Simulation summary

Task: estimate the DFT-PBEsol result for Fe3B2 [P4/mbm, #127].
Answer: mass per unit volume 7.51 g/cm3, E_hull (compound itself excluded from the hull) 55 meV per atom and density of states at the Fermi energy 0.82 per eV per atom

Task: estimate the r2SCAN+D4 result for IrVI6 [P-31m].
Answer: mass per unit volume 5.90 g/cm3 and E_hull (compound itself excluded from the hull) 30 meV per atom

Q: What does r2SCAN+rVV10 give for CsLiSO3·2H2O [Cm, #8]?
A: The mass per unit volume is 2.87 g/cm3, the E_hull (compound itself excluded from the hull) is 45 meV per atom and the E_coh is 3.93 eV per atom.

Q: What does DFT (r2SCAN) give for Ti2MoTl [P4/mmm]?
A: The mass per unit volume is 9.32 g/cm3, the E_hull (compound itself excluded from the hull) is -50 meV per atom, the E_coh is 4.41 eV per atom and the density of states at the Fermi energy is 0.42 per eV per atom.